* ReTeS in F-43m, No. 216: r2SCAN total (electronic + ionic) dielectric constant 16
* O3-NaFeO2, at 600 K: r2SCAN+U frequency below which phonons contribute 50% of κL 122 1/cm, frequency below which phonons contribute 90% of κL 265 1/cm